DFT results

1. B2 ScCu (Pm-3m): phonons alone in r2SCAN, at 300 K electron λ_mfp (300 K, r2SCAN) 4.2 nm
2. MgPt5As (P4/mmm): phonons alone in r2SCAN, at 300 K electron λ_mfp (300 K, r2SCAN) 13.5 nm